Simulation summary

Ta2WMoO11 in #160, isolated sheet, 1-layer by r2SCAN+rVV10 (remark: doubtful) → ionisation energy 9.3 eV
La2BiTe (001) in #141, 9.7 Å thin film by WC (remark: doubtful) → DOS near E_F (about ±0.2 eV) 0.405 states/eV per atom
PdAg4Sn, film with its surfaces parallel to the (100) planes, film thickness ~9 Å, plane indexed on the ordered lattice, Au replacing the outermost Ag atoms by TM → vacuum work function 4.9 eV
HgGeF6 in #148, S incorporated on the F sublattice, 1/24 substitution by HSE06 → calculated width of the largest electronic gap close to E_F 2.751 eV, calculated energy of the lowest unoccupied state relative to the highest occupied state 2.751 eV, total spin magnetic moment of the cell 1 μ_B, highest spin magnetic moment among all atomic sites 0.689 μ_B
AgGaSSe in #24, Cd incorporated on the Ag sublattice, 1/10 substitution by r2SCAN → cell parameter a 5.787 angstrom, lattice parameter b 5.979 angstrom, unit cell dimension c 10.85 angstrom, average of the 4 shortest interatomic distances from the doping site 2.634 angstrom, relative variation of the volume per atom 1.610 %
BaSc2S3 in P-3m1, (11-20) surface, 7.6 Å film by vdW-DF3-opt2 → vacuum work function 2.7 eV
Pd2AsSe in #14, neutral As-site vacancy, calculated in a cell of 32 atoms by v2-sregTM → DOS near E_F (about ±0.4 eV) 0.474 states/eV per atom
Ni3Te2Se4 in #12 by r2SCAN → DOS near E_F (about ±0.2 eV) 0.548 states/eV per atom
Ru12AlGa2 in #87 by PET-OMat-S (machine-learned potential) → G_VRH 90.11 GPa, Young's modulus E in the Hill approximation 241.0 GPa, stiffness matrix element C11 347.2 GPa, stiffness matrix element C12 194.3 GPa, stiffness matrix element C13 195.7 GPa, stiffness matrix element C33 351.4 GPa
SbSeCl in #156, isolated sheet, 4 monolayers by r2SCAN+D3(BJ) (remark: doubtful) → vacuum work function 4.4 eV
CrCoB in #69 by LDA → magnetization M 0.4 μB per atom
Ag8In (100) in #139, 4.3 Å thin film by r2SCAN → nearest-neighbor distance averaged over all atoms 2.824 angstrom, vertical distance between the film's topmost and bottommost nuclei 2.807 angstrom, separation of the closest pair of atoms 2.769 angstrom
Zn2SnSe4 in #82, vanadium incorporated on the Sn sublattice, 1/5 substitution by HSE06 (remark: doubtful: it includes the strain energy of another functional's geometry) → ΔE_sub -0.6 eV
PtPd6Cu in P4/mmm by PBEsol → DOS near E_F (about ±0.4 eV) 1.455 states/eV per atom
GaGe2Sb in I-42d by r2SCAN → atomic volume 26 Å3/atom
BaPt4Al6 in #187 by r2SCAN → DOS near E_F (about ±0.4 eV) 0.339 states/eV per atom